Simulation summary

Ta2N (P-31m), dissolved Mg, rich limits set by the pure elements or spontaneous vacancies, ignoring other compounds; RPBE on r2SCAN geometries (remark: the same calculation in r2SCAN missed its lab check); equilibrium activation energy of diffusion by Ta vacancies, from its most stable site (Ta-rich): 5.84 eV; equilibrium activation energy of diffusion by Ta vacancies, from its most stable site (N-rich): 4.66 eV